Calculated properties

monoclinic LiAgSb₂O₄ in Pm was studied in PBEsol+D3(BJ) (remark: doubtful: it includes the strain energy of another functional's geometry), where its energy of mixing from LiSbO2 and AgSbO2 in the P21/m structure equals -1.079 meV/atom.